Computed values

At the r2SCAN+rVV10 level, NpSe3 (Pm-3n) (remark: the magnetic order is undecided) shows a total magnetic moment per atom of 0.8 μ_B/atom.
At the r2SCAN+U level, Rb2HgCrF4 (I4/mmm) shows a total magnetic moment per atom of 0.0 μ_B/atom.
According to r²SCAN, Ba3CeNiO6 (R-3c) has a total magnetic moment per atom of 0.0 μ_B/atom.
According to GGA-PBE, Cs2EuMg2Te4 (Ibam) has a total magnetic moment per atom of 0.8 μ_B/atom.
At the r²SCAN level, Ag4NiFe3O8 (C2/m) (remark: the magnetic order is undecided) shows a total magnetic moment per atom of 0.2 μ_B/atom.
According to r²SCAN, SrPdB2O5 (C2) has a total magnetic moment per atom of 0.0 μ_B/atom.
At the r2SCAN+U level, Cs6Co4O11 (C2/m) shows a total magnetic moment per atom of 0.0 μ_B/atom.
According to r²SCAN, YNiPb (P-62m) has a total magnetic moment per atom of 0.0 μ_B/atom.
At the GGA-PBE level, BeB2O4 (I-4) shows a total magnetic moment per atom of 0.0 μ_B/atom.
At the r2SCAN+rVV10 level, Bi2TeSe2 (P3m1) shows a total magnetic moment per atom of 0.0 μ_B/atom.
At the r2SCAN+rVV10 level, AsSCl (Pnma) shows a total magnetic moment per atom of 0.0 μ_B/atom.
At the GGA-PBE level, Nb2B3 (Cmcm) shows a total magnetic moment per atom of 0.0 μ_B/atom.
At the r²SCAN level, B2 NiGa (Pm-3m) shows a total magnetic moment per atom of 0.0 μ_B/atom.
At the HSE level, LiAuS2 (C2/m) shows a total magnetic moment per atom of 0.0 μ_B/atom.
According to GGA-PBE, RbCuF4 (I4/mcm) has a total magnetic moment per atom of 0.0 μ_B/atom.
According to rev-vdW-DF2, MgSbSe2Br (C2/m) has a total magnetic moment per atom of 0.0 μ_B/atom.